| Crystal | Space group | Method | E_form [eV atom⁻¹] |
|---|---|---|---|
| ordered Ge0.5Si2.5C | P3m1 | r2SCAN meta-GGA | 0.36 |